Calculated properties

Ta5Mo2, (001) surface slab, ~14 Å slab cut parallel to the {310} planes of the cubic parent structure by r2SCAN meta-GGA -> density of states within about 0.2 eV of the Fermi energy 0.793 states/eV per atom
(001) RhPt8Pd2 surface (space group C2/m, no. 12), film 17.8 angstroms in thickness by r2SCAN+D3(BJ)-ATM -> density of states within about 0.2 eV of the Fermi energy 1.704 states/eV per atom
IrRhZn4Si2, (11-20) surface slab, with a thickness of about 8 Å by HSE06 hybrid DFT -> density of states within about 0.2 eV of the Fermi energy 0.201 states/eV per atom
(100) TaFeSi surface (space group Pnma, no. 62), film 6.1 angstroms in thickness by PBEsol+SOC (remark: doubtful: the result may owe much to the strain of another method's geometry) -> density of states within about 0.2 eV of the Fermi energy 1.059 states/eV per atom, largest local spin magnetic moment μ_spin 2.104 μB, maximum magnitude of the site-projected orbital moment 0.083 μB
(100) MoCoNi2 surface (space group I4/mmm, no. 139), film 8.7 angstroms in thickness by r2SCAN meta-GGA -> density of states within about 0.2 eV of the Fermi energy 1.099 states/eV per atom
(10-10) Mg3RhPt2In3 surface (space group P-62m, no. 189), film 6.7 angstroms in thickness by HSE06 hybrid DFT -> density of states within about 0.2 eV of the Fermi energy 0.406 states/eV per atom
(10-11) Ni2Se3 surface (space group R-3c, no. 167), film 7.5 angstroms in thickness by HISS -> density of states within about 0.2 eV of the Fermi energy 0.359 states/eV per atom
CoNiZnGe (space group F-43m), (110) surface, 6.0 Å film by BEEF-vdW (remark: doubtful) -> density of states within about 0.2 eV of the Fermi energy 0.690 states/eV per atom
(001) Nb8Pd surface (space group Fmmm, no. 69), film 20.6 angstroms in thickness by r2SCAN meta-GGA -> density of states within about 0.2 eV of the Fermi energy 1.014 states/eV per atom
Pt4Ni5 (space group I4/mmm), (100) surface, 3.9 Å film by r2SCAN meta-GGA -> density of states within about 0.2 eV of the Fermi energy 0.888 states/eV per atom, spin polarisation near the Fermi level -53.32 %, largest local spin magnetic moment μ_spin 0.947 μB
W2Mo, (101) surface slab, ~12 Å thick ({310} of the parent cubic lattice), outermost W replaced by V by HSE06 hybrid DFT -> density of states within about 0.2 eV of the Fermi energy 0.508 states/eV per atom
(100) BaSr4Ca8 surface (space group C2/m, no. 12), film 6.3 angstroms in thickness by HSE06 hybrid DFT -> density of states within about 0.2 eV of the Fermi energy 1.026 states/eV per atom
Hf2TaNbGe2 (space group Immm) by HSE06 hybrid DFT -> density of states within about 0.2 eV of the Fermi energy 0.339 states/eV per atom
AuSn2 (space group C2/c), (001) surface, 8.6 Å film by HSE06 hybrid DFT -> density of states within about 0.2 eV of the Fermi energy 0.452 states/eV per atom
RuNiCuAl2 (space group I4mm, no. 107) by HSE06 hybrid DFT -> density of states within about 0.2 eV of the Fermi energy 0.285 states/eV per atom
(10-10) FePt5 surface (space group P-62m, no. 189), film 16.5 angstroms in thickness by HSE06 hybrid DFT -> density of states within about 0.2 eV of the Fermi energy 0.484 states/eV per atom, spin polarisation near the Fermi level -45.47 %, largest local spin magnetic moment μ_spin 3.826 μB
CrB-type niobium monoboride by optB88-vdW -> density of states within about 0.2 eV of the Fermi energy 0.250 states/eV per atom, Fermi-surface average of v_F 5.581 10⁵ m/s
(100) LaYBi surface (space group P4/nmm, no. 129), film 6.9 angstroms in thickness by r2SCAN+SOC -> density of states within about 0.2 eV of the Fermi energy 1.498 states/eV per atom
Mn2CoZn, (110) surface slab, t ≈ 8 Å, outermost Zn atoms replaced with Hg by DFT (PBEsol) (remark: doubtful) -> density of states within about 0.2 eV of the Fermi energy 1.052 states/eV per atom, spin polarisation near the Fermi level -18.93 %, largest local spin magnetic moment μ_spin 3.343 μB
Nb6VPt (space group I4/mmm), (100) surface, 9.1 Å film by DFT (PBEsol) -> density of states within about 0.2 eV of the Fermi energy 1.036 states/eV per atom
Ti2PtCuAl2 (space group P-6m2), (11-20) surface, 8.7 Å film by r2SCAN+SOC -> density of states within about 0.2 eV of the Fermi energy 0.906 states/eV per atom
TiTaCo2 (space group P4/mmm, no. 123) by MS0 -> density of states within about 0.2 eV of the Fermi energy 0.512 states/eV per atom, Fermi-surface average of v_F 3.395 10⁵ m/s
HgZnSeTe (space group Pmn2_1, no. 31) by r2SCAN-L -> density of states within about 0.2 eV of the Fermi energy 0.023 states/eV per atom
Cu2P (space group P4/nmm, no. 129) by vdW-DF-C09 -> density of states within about 0.2 eV of the Fermi energy 0.312 states/eV per atom